* GaOI (P4/nmm): hybrid DFT (HSE06) calculated smallest direct gap 1.35 eV
* KCd2Zn2Sb3 (P63/mmc): r2SCAN+rVV10 net spin moment 0.00 Bohr magnetons per atom